Computed values

SCAN run on K2AuCuTe2 (space group P-6m2) (remark: doubtful: it includes the strain energy of another functional's geometry) finished: formation energy = -0.73 eV/atom
rVV10 run on YBr2Cl (space group P1, #1) finished: formation energy = -2.29 eV/atom
DFT-r2SCAN run on Ag4CaSb2 (space group R-3m, #166) finished: formation energy = -0.32 eV/atom
DFT-HSE06 run on CuHg2InTeS3 (space group P1) finished: formation energy = -0.40 eV/atom
DFT-r2SCAN run on TiCoNiAl (space group Pmmm, #47) finished: formation energy = -0.48 eV/atom
rVV10 run on Cu2ZnO4 (space group I41/amd) (remark: doubtful: it includes the strain energy of another functional's geometry) finished: formation energy = -0.87 eV/atom
HSE06+D3(BJ) run on WMo2S5Te (space group P3m1, #156) (remark: doubtful: it includes the strain energy of another functional's geometry) finished: formation energy = -0.81 eV/atom
DFT-HSE06 run on Ba2Cu2CoO2Se2 (space group I4/mmm, #139) finished: formation energy = -1.55 eV/atom
PET-OMAD-S (machine-learned potential) run on MoCuPt (space group I4mm, #107) finished: formation energy = -0.10 eV/atom
DFT-r2SCAN run on NiAs-type CoS finished: formation energy = -0.33 eV/atom [lab value: formation enthalpy -19.3 kcal/mol (298 K)]
DFT-PBEsol run on TiPtPd2 (space group Cmcm, #63) finished: formation energy = -0.76 eV/atom
AM05 run on V2Al5Zn (space group Cmmm, #65) (remark: doubtful: it includes the strain energy of another functional's geometry) finished: formation energy = -0.24 eV/atom
vdW-DF-C09 run on TiMoGe (space group I4/mmm, #139) (remark: doubtful: it includes the strain energy of another functional's geometry) finished: formation energy = -0.45 eV/atom
DFT-PBEsol run on K3NaCu2As2 (space group Pm, #6) finished: formation energy = -0.31 eV/atom
DFT-r2SCAN run on Na4Ba3SrAs4 (space group P-43m, #215) finished: formation energy = -1.03 eV/atom
PET-OMAD-S (machine-learned potential) run on Rb2TiBrCl5 (space group I4mm, #107) finished: formation energy = -1.83 eV/atom
DFT-PBEsol run on Sc2AsS (space group R-3m, #166) finished: formation energy = -1.74 eV/atom
r2SCAN+D3(BJ)-ATM run on Li2LaInO4 (space group I-42m) finished: formation energy = -2.49 eV/atom
PET-MAD-S 1.6 (machine-learned potential) run on InGa5PBi5 (space group P3m1) finished: formation energy = -0.02 eV/atom
RPA@r2SCAN run on CsF3 (space group R-3m) finished: formation energy = -1.50 eV/atom
vdW-DF-C09 run on Ca3Ti2O7 (space group I4/mmm, #139) (remark: doubtful: it includes the strain energy of another functional's geometry) finished: formation energy = -3.43 eV/atom [lab value: Ca3Ti2O7 (Cmc21): formation enthalpy -4004 kJ/mol (298 K)]
DFT (LDA) run on Ba2Zn3 (space group R-3m, #166) finished: formation energy = -0.07 eV/atom
DFT-r2SCAN run on Sc2O2S (space group P-3m1, #164) finished: formation energy = -3.36 eV/atom [lab value: Sc2O2S (hexagonal, P63/mmc): formation enthalpy -1828 kJ/mol (298 K)]
DFT-HSE06 run on Nb3W2V (space group P4/mmm, #123) finished: formation energy = 0.01 eV/atom
DFT-PBEsol run on CaScPt2Ga2 (space group P-3m1, #164) finished: formation energy = -0.97 eV/atom
r2SCAN+SOC run on Cu3Sb (space group P63/mmc, #194) finished: formation energy = 0.09 eV/atom [lab value: Cu3Sb (phase not stated): formation enthalpy -2.5 kcal/mol (298 K)]
BLYP run on Ba2Au3Ga (space group Pmm2) finished: formation energy = -0.85 eV/atom
DFT-r2SCAN run on Cu2AlInW4O16 (space group C2, #5) finished: formation energy = -2.13 eV/atom
r2SCAN+D3(BJ) run on AgAl3As2Te2 (space group P-4m2, #115) (remark: doubtful: it includes the strain energy of another functional's geometry) finished: formation energy = -0.47 eV/atom
DFT-r2SCAN run on CsLiS (space group P-6m2, #187) finished: formation energy = -1.33 eV/atom
SCAN run on CaIrCuSi2 (space group I-4m2) finished: formation energy = -0.65 eV/atom
DFT-HSE06 run on Cu3Si (space group P4/mmm, #123) finished: formation energy = 0.08 eV/atom [lab value: Cu3Si (phase not stated): formation enthalpy -13.6 kJ/mol]